DFT results

tetragonal rutile SnO<sub>2</sub>, aluminum atom occupying a tin lattice site (Al<sub>Sn</sub>), charge +1, spin 1, about C1 symmetry, nucleus: Sn with 6 O at 2.06 to 2.08 Å, 4.67 Å from the atom with the most spin
functional: HSE06
remark: the isotropic part lacks core polarization
principal ¹¹⁹Sn hyperfine coupling constant of smallest magnitude: 10.4 MHz
A(¹¹⁹Sn) principal value (middle in magnitude): 12.3 MHz
tin-119 hyperfine tensor eigenvalue with the largest absolute value: 12.3 MHz